Task: estimate the RPBE result for Cl located at the Σ7 (321)[1̄11] symmetrical tilt grain boundary in body-centred cubic Mo (one impurity atom per 0.93 nm²) (remark: the same calculation in r2SCAN missed its lab check).
Answer: E_seg at the most favorable segregation site, relative to a substitutional site in bulk Mo (negative if bound) -1.86 eV